Formula & Space group & Case & Functional & Remark & Result \\
\hline
α-cristobalite SiO2(101) with 4.9 single silanols per nm² & - & band of the Si-O stretch of OH bonded to Si (the higher in wavenumber of 2 such; one mode per cell) at the reacting site after the step O-Ru(C5H5)(CO)2* + H2O → O-Ru(OH)(CO)2* + CpH (earlier: RuCpEt(CO)2 binds at O-H and loses Et as C2H6), 1.6 nm² cell & PBEsol & the product may have lower forms & average interatomic distance in the bonds that stretch 1.623 Å \\
bare Rh(111) & - & C atom (bonded to 3 H and Si; one of 3 alike) of intact adsorbed SiMe3(OH), coverage 1.01 per nm² & r2SCAN ΔSCF on r2SCAN+rVV10 geometries & not checked against measurements & core-level C 1s binding-energy shift (relative to C bonded to 3 H and Si in gaseous SiMe3(OH), after adding the adsorbate-free surface's work function) -0.80 eV; initial-state part of the C 1s shift (relative to C bonded to 3 H and Si in gaseous SiMe3(OH), after adding the adsorbate-free surface's work function) 1.22 eV; final-state (screening) part of the C 1s shift (relative to C bonded to 3 H and Si in gaseous SiMe3(OH), after adding the adsorbate-free surface's work function) -2.02 eV \\
a-In–Ga–Zn–O with cation ratio In:Ga:Zn = 2:3:1 & - & O atom (bonded to 2 In and 1 Ga; 2.90 Å from the defect) at an O vacancy holding one H (charge -1; as H on metal; the missing O was bonded to 1 In and 2 Ga; nearest metals In at 1.8 Å, Ga at 1.8 Å, Ga at 2.4 Å, Zn at 2.8 Å and In at 2.9 Å) & LAK on r2SCAN geometries & such values missed their lab check; a learned potential made the glass; metals trap two of the electrons, and in HSE06 such forms are almost never as stable as charge +1 & C_Q(¹⁷O) 5.06 MHz \\
sapphire (Al$_2$O$_3$) & - & Zn$_{Al}$–H$_{i}$ pair, charge -1, spin 1/2, about C3 symmetry, nucleus: Al with 6 O at 1.88 to 1.97 Å and 1 H at 1.95 Å, 1.95 Å from the atom with the most spin & HSE06 & this charge is never the stable one & quadrupole coupling constant C$_Q$(²⁷Al) 1.07 MHz; asymmetry of the EFG tensor 0.00; site spin magnetisation (Voronoi-cell integration) 0.002 electrons; s-orbital spin population in the atom's PAW sphere -0.003 electrons; atomic p spin population ρ$_p$ (PAW sphere) -0.001 electrons; atomic d spin population ρ$_d$ (PAW sphere) 0.005 electrons \\
surface reaction Al(dmap)I2* -> AlI$_2$* + dmap* over the Al-terminated (10$\bar{1}$1) surface of Ni$_2$Al$_3$ & - & dmap: 1-dimethylamino-2-propoxide & optB88-vdW//rev-vdW-DF2 & this method puts whole depositions too far uphill & energy change of the surface reaction, each species adsorbed on its own -0.35 eV \\
free-standing Hf$_{0.5}$Zr$_{0.5}$O$_2$ slab (parent phase: monoclinic P21/c, orientation: ($\bar{1}$11), cation layers: 6) & - & Hf and Zr in alternate planes, bare, doped with 1 Ta for Hf and 1 N for O per 44 Å² cell, dopants in the second cation layer & LDA on r2SCAN+rVV10 geometries & not checked against measurements & Ta solution energy with monoclinic TaON as source and monoclinic HfO$_2$ as sink 0.324 eV per Ta; change in E$_{vac}$(dopant side) − E$_{vac}$(far side) due to doping 0.10 eV \\
HfO$_2$ & No. 29 & La$_{Hf}$–Y$_{Hf}$ pair, charge -1, spin 1/2, about C1 symmetry, nucleus: Hf with 7 O at 2.04 to 2.23 Å, 3.02 Å from the atom with the most spin & PBEsol on HSE06 geometries & this charge is never the stable one; the electron may be partly the host's own; the isotropic part lacks core polarization & Hf-177 isotropic HFCC -5.99 MHz; axial part (A∥ − A$_{iso}$)/2 of the ¹⁷⁷Hf hyperfine tensor -0.23 MHz \\
an O vacancy near the interface of Al2O3 on cation-terminated In0.5Ga0.5As(001) & - & 1.0 Å into the amorphous Al2O3 from interface 1, the upper cation-terminated (001) face of In0.5Ga0.5As against Al2O3, total charge 0, reaction: the O vacancy + H2 → 2 H on its cations & HISS & one path at one site in one model; not checked against measurements & activation barrier in the forward direction 0.43 eV; backward barrier 1.94 eV; reaction energy, ΔE -1.51 eV \\
loss of one Cl atom from adsorbed RuCl2(CO)3 to the Ru(0001) surface, leaving RuCl(CO)3* and Cl* & - & - & harmonic transition-state theory on RPBE//rev-vdW-DF2 & a ligand is bound by another atom than usual; it probably has a faster way to split; further bonds break past the saddle & log10 of the site-normalized backward rate constant in s⁻¹ at unit coverages, 300 °C 8.0 \\
TS of the protolysis RuF5(g) + (CH3)2NNH2(g) → Ru(CH3N(CH3)NH)F4(g) + HF(g) & - & on the S = 1/2 spin surface & ωB97X-D3(BJ) & - & absolute value of the imaginary frequency 822 cm⁻¹; Hirshfeld charge of the first reactant fragment -0.64 e; summed atomic spin populations Σρ_spin of the reactant 1 fragment 1.10 \\
reaction Ir(EtCp)(chd)(g) + 3/2 O3(g) → Ir(s) + cyclo[C(CHCH3)CHCHCHCH](g) + C6H6(g) + 3/2 O2(g) + 3/2 H2O(g) & - & chd: 1,3-cyclohexadiene & ωB97M-V with measured sublimation enthalpies & this method missed its lab check & reaction enthalpy at 298 K -5.81 eV \\
amorphous InGaZnO4 of low density (5.24 g/cm³) & - & Ga atom (bonded to 4 O; 2.84 Å from the defect) at an O vacancy holding one H (charge -1; as H on metal; the missing O was bonded to 1 In, 1 Ga and 1 Zn; nearest metals Ga at 1.5 Å, Zn at 1.7 Å, In at 2.3 Å, Zn at 3.0 Å and Zn at 3.3 Å) & r2SCAN & such values missed their lab check; a learned potential made the glass; it may ionize in a larger cell; metals trap two of the electrons, and in HSE06 such forms are almost never as stable as charge +1; the sign means little, as η is near 1 & gallium-71 quadrupolar coupling C_Q 18.7 MHz; asymmetry η$_Q$ of the quadrupole coupling tensor 0.92 \\
Pca2₁ HfO$_2$ with Al on 6.25% and V on 6.25% of the cation sites & - & stress-free, one Hf$_{28}$Al$_2$V$_2$O$_{64}$ SQS, homogeneous ferroelectric reversal, oxygen shifting across the cation planes via the Pbcm phase & HSE06 on r2SCAN+rVV10 geometries & - & computed E$_g$ (at the transition state) 3.2 eV \\
a-In–Ga–Zn–O with cation ratio In:Ga:Zn = 3:2:1 & - & In atom (bonded to 5 O and 1 H; to 6 O without the defect; 2.19 Å from the defect) at an O vacancy holding one H (charge -1; as H on metal; the missing O was bonded to 2 In and 1 Ga; nearest metals Ga at 1.9 Å, In at 2.3 Å, In at 2.3 Å, In at 3.3 Å and In at 3.5 Å) & HSE06 on r2SCAN geometries & such values missed their lab check, which had only other elements; a learned potential made the glass; it may ionize in a larger cell; metals trap two of the electrons, and in HSE06 such forms are almost never as stable as charge +1 & indium-115 quadrupolar coupling C_Q 177 MHz \\
N_O in amorphous In-Ga oxide (In:Ga = 1:5) & - & - & DD-PBE0 & a learned potential made the glass; not checked against measurements, and a related check on crystals missed; a single hole may be bound too weakly & std. dev. over sites of the effective correlation energy U 0.58 eV \\
W-for-Sc substitution at the Al$_3$Sc(111)‖bilayer-graphene coincidence interface & - & one solute atom per 0.87 nm², matched at 3:16 surface cells, rotated by 30°, graphene strained by 1.8% and 1.8% & r2SCAN+rVV10 & not checked against measurements; an idealized interface, with no sites tried inside the graphene & impurity segregation energy at the most favourable site with respect to a substitutional lattice site in bulk Al$_3$Sc (negative = exothermic) -1.11 eV \\
atomic phosphorus adsorbed on the Al–Ni-terminated (110) surface of NiAl & - & P coverage 1.4 atoms/nm², lowest-energy site & rev-vdW-DF2 & - & maximum host-atom displacement Δr$_{max}$ 0.27 Å; energy cost of distorting the host lattice 0.29 eV \\
bare Si(111), with adatoms and rest atoms (2×2) & - & surface Si atom (bonded to 4 Si, and to S of the adsorbate; level with the adsorbate-free surface's top heavy atom) beside intact adsorbed EtSH, adsorption density 0.65 nm⁻² & r2SCAN on r2SCAN+rVV10 geometries & the real surface's full reconstruction is left out; at best metastable, as a reacted form is lower & net Bader charge of the silicon atom in the ground state 0.14 e; Bader charge of Si with the core hole (hole charge included) -0.64 e \\
4H polytype of SiC (P6₃mc) in which selenium occupies 1.56% of the carbon sites (7.6×10²⁰ dopants per cm³) & - & supercell with periodic neutral dopants, hexagonal site, 4 nearest-neighbour Si, lattice vectors of the undoped host (r2SCAN), site symmetry m, scalar-relativistic (no SOC) & r2SCAN & not checked against measurements; another form is close in energy, and other methods may prefer it & doping-induced valence band edge shift (aligned at the host cores) -0.002 eV; unfolded spectral weight of the valence band maximum 95 %; selenium character of the valence band edge 3.0 %; change in CBM energy due to doping, with the host atom cores as reference -0.035 eV; conduction-band-edge spectral weight after doping 75 %; CBM weight on Se 1.5 % \\
reaction TiCpCl3* → Ti(cyclo[CCHCHCHCH])Cl3* + H* on Si-terminated C54-TiSi2(111) precovered with 17.6 Ti per nm² & - & 1.36 nm² of surface per periodic cell & rev-vdW-DF2 & this method missed its lab check on clean surfaces' barriers; the program warned about an electronic state; an adsorbed state may be short-lived; it may split as it lands; only an estimate, as no saddle converged; further bonds break past the saddle & forward activation barrier from the adsorbed reactant 0.51 eV \\
amorphous In-Ga-Zn oxide (In:Ga:Zn = 1:3:6) & - & O atom (bonded to 2 Ga and 1 Zn; 3.42 Å from the defect) at an O vacancy with one H 3.7 Å away (charge -1; as H on metal; the missing O was bonded to 1 Ga and 3 Zn; the metals nearest to the vacant site are Ga at 1.3 Å, Ga at 1.7 Å, Zn at 2.3 Å, Zn at 3.3 Å and Zn at 3.4 Å) & HSE06 on r2SCAN geometries & such values missed their lab check; a learned potential made the glass; metals trap two of the electrons, and in HSE06 such forms are almost never as stable as charge +1 & C_Q(¹⁷O) 5.95 MHz \\
amorphous In-Ga oxide (In:Ga = 1:1) & - & O atom (bonded to 1 In and 3 Ga at 1.94 to 2.18 Å), defect-free, quenched sample 6 & r2SCAN with semicore states & such values missed their lab check; a learned potential made the glass & C_Q(¹⁷O) 2.19 MHz \\
RuAl & No. 221 & Be diffusion by exchange with a vacancy, substituting for Al, as a complex with a vacant Al site & PBEsol on r2SCAN geometries & not checked against measurements; an upper bound; activation energies built on it missed their lab check & migration barrier in all three dimensions 3.11 eV; highest saddle-point energy for solute jumps, relative to the most stable solute–vacancy pair 2.61 eV \\
HfZrO$_4$ & No. 7 & Ga$_{Hf}$–H$_{i}$ pair, ordered alloy, ground-state structure in each charge state & HSE06 & not checked against measurements & lowest eigenvalue of the elastic dipole tensor in charge state -2, with the Fermi level at the VBM (positive for lattice expansion) 0.3 eV; intermediate principal value of the force dipole tensor (elastic dipole, positive for dilation of the crystal) in the -2 charge state, E$_F$ at the valence band top 4.9 eV; largest elastic dipole eigenvalue at charge -2, Fermi energy at the valence-band maximum (positive if the lattice expands) 8.7 eV \\